SrCa5Ir2O12 in P1; SOGGA; highest spin moment of any atom 1.559 μB